near-interface C dangling bond (three C–Si back bonds) in SiO2/4H-SiC(11-20) after F addition, 0.9 Å deep in the 4H-SiC, measured from interface 2 by r²SCAN (remark: one site in one model; a lower structure may be missing; the passivant doesn't stay bonded at the defect; the defect moves or rebonds away from this site; its depth differs with its charge; the same calculation in HSE06 missed its lab check) => Fermi level above the 4H-SiC VBM at which charge states 0 and -1 have equal formation energy 1.14 eV
V_O near the Al2O3/4H-SiC(0001) interface, depth 0.8 Å in a-Al2O3 from interface 1, on Si-face 4H-SiC (0001) by HISS (remark: one site in one model; a metastable level in HSE06; includes a wider rearrangement of the stack; the same calculation in HSE06 missed its lab check) => Fermi level above the 4H-SiC VBM at which charge states +1 and 0 have equal formation energy 1.40 eV, Fermi level above the 4H-SiC VBM at which charge states -1 and -2 have equal formation energy 3.00 eV